Simulation summary

According to r2SCAN, Ti$_{3}$Si$_{3}$N$_{8}$ [No. 174] has a directionally averaged hole effective mass (harmonic mean) of 1.765 mₑ.
At the PBE level, MgZn$_{5}$O$_{6}$ [No. 8] (under uniaxial strain of +2.4% in the [001] direction) shows a directionally averaged hole effective mass (harmonic mean) of 0.565 mₑ, an elastic strain energy of 2.293 meV/atom and a uniaxial stress (tension positive) of 2.628 GPa.